DFT results

HSE06 with spin–orbit coupling run on strontium metaniobate [Pbam, no. 55], holes in the valence band finished: maximum power factor divided by relaxation time at 300 K = 15 ×10¹⁰ W/(m K² s), maximum power factor divided by relaxation time at 600 K = 32 ×10¹⁰ W/(m K² s), maximum power factor divided by relaxation time at 900 K = 44 ×10¹⁰ W/(m K² s)
DFT (r2SCAN) run on dicalcium pyrophosphate [P2₁/c, no. 14], at 300 K finished: single-grain lattice thermal conductivity κl (a axis, 100 nm grain) = 1.3 W/mK, grain-interior phonon thermal conductivity parallel to b at 100 nm grain size = 1.2 W/mK, phonon thermal conductivity in the c direction inside one 100 nm grain = 1.2 W/mK
r2SCAN with spin–orbit coupling run on SrCaMg₂Sn₂ [P3m1, no. 156], n-type conduction (remark: The undoped crystal's own electrons and holes change the coefficient by 10 μV/K or more up to 10²⁰ per cm³ at 300 K, up to 10²⁰ at 600 K and up to 10²⁰ at 900 K, and the second set's often at heavier doping and lower temperature too. Those values hang on the overlap, and on giving electrons and holes the same relaxation time. r2SCAN can close a real gap. HSE06 gives these bands no gap) finished: 600 K Seebeck coefficient when doped to 1e+18 carriers per cubic centimeter = -42 uV/K, 600 K Seebeck coefficient when doped to 1e+19 carriers per cubic centimeter = -43 uV/K, 600 K Seebeck coefficient when doped to 1e+20 carriers per cubic centimeter = -48 uV/K, 600 K Seebeck coefficient when doped to 1e+21 carriers per cubic centimeter = -45 uV/K
r2SCAN+U run on Sr₄Cr₃O₉ [P1, no. 1] finished: enthalpy of formation = -2.8 eV atom⁻¹
r2SCAN with spin–orbit coupling run on Sm2O2(CN2) [P-3m1], electrons finished: 300 K Seebeck coefficient when doped to 1e+18 carriers per cubic centimeter = -536 uV/K, 300 K Seebeck coefficient when doped to 1e+19 carriers per cubic centimeter = -344 uV/K, 300 K Seebeck coefficient when doped to 1e+20 carriers per cubic centimeter = -191 uV/K, 300 K Seebeck coefficient when doped to 1e+21 carriers per cubic centimeter = -73 uV/K
DFT (r2SCAN) run on NaZn₄As₃ [R3̄m, no. 166] finished: enthalpy of formation = -0.4 eV atom⁻¹
r2SCAN+U run on CrV(PO₄)₂F₂ [P1̄, no. 2] finished: largest phonon frequency in the Brillouin zone = 1234 cm-1, highest longitudinal-optic mode frequency at the Brillouin zone centre = 1218 cm-1, average phonon frequency ⟨ω⟩ = 479 cm-1, Debye temperature θD from the average phonon frequency = 919 K, largest gap in the phonon spectrum = 138 cm-1, ZPVE = 89.1 meV per atom
DFT (r2SCAN) run on aravaipaite (Pb₃AlF₉·H₂O) [P1̄, no. 2] finished: rms displacement of Pb along the a axis at 298 K = 0.116 Å, RMS atomic displacement (Pb, b axis, 298 K) = 0.116 Å, rms thermal displacement of Pb atoms parallel to c at 298 K = 0.116 Å, rms displacement of Al along the a axis at 298 K = 0.090 Å, RMS atomic displacement (Al, b axis, 298 K) = 0.098 Å, rms thermal displacement of Al atoms parallel to c at 298 K = 0.102 Å
DFT (r2SCAN) run on Ca₂MgMoO₆ [P2₁/c, no. 14] finished: rms vibrational amplitude of calcium along a single axis at T = 298 K = 0.085 Å, rms vibrational amplitude of magnesium along a single axis at T = 298 K = 0.069 Å, rms vibrational amplitude of molybdenum along a single axis at T = 298 K = 0.058 Å, rms vibrational amplitude of oxygen along a single axis at T = 298 K = 0.081 Å
r2SCAN+U run on CaVF₅ [C2/c, no. 15] finished: largest phonon frequency in the Brillouin zone = 697 cm-1, highest longitudinal-optic mode frequency at the Brillouin zone centre = 697 cm-1, average phonon frequency ⟨ω⟩ = 282 cm-1, Debye temperature θD from the average phonon frequency = 542 K, largest gap in the phonon spectrum = 0 cm-1, ZPVE = 52.5 meV per atom
r2SCAN+rVV10 run on GaAl₂Sb₃ [Cc, no. 9], at 300 K finished: percentage ratio of third-order to harmonic forces under classical thermal sampling = 17, Γ_4ph as a percentage of Γ_total for heat-carrying phonons = 18
DFT (r2SCAN) run on Ru₇IrO₁₆ [Immm, no. 71], Ru 3d level, reference: ruthenium, in space group 194 finished: binding energy EB (EF = 0) = 280.64 eV, shift in binding energy = 0.64 eV, ΔBE (initial-state contribution) = 0.67 eV, screening contribution to the core-level shift = -0.04 eV
r2SCAN+rVV10 run on AgCd₂InS₄ [Cm, no. 8] finished: enthalpy of formation = -0.6 eV atom⁻¹
HSE06 with spin–orbit coupling run on rhombohedral AgBiSe2 [R-3m] finished: thermopower S (undoped, T = 300 K) = 110 uV/K, thermopower S (undoped, T = 600 K) = 119 uV/K, thermopower S (undoped, T = 900 K) = 125 uV/K
DFT (r2SCAN) run on Na3AlAs2 [Ibam] finished: rms vibrational amplitude of sodium along a single axis at T = 298 K = 0.176 Å, rms vibrational amplitude of aluminum along a single axis at T = 298 K = 0.109 Å, rms vibrational amplitude of arsenic along a single axis at T = 298 K = 0.116 Å
r2SCAN+U run on MgMnO₂ [R3̄m, no. 166] (remark: without LO-TO splitting) finished: highest optical phonon frequency at Γ = 545 cm-1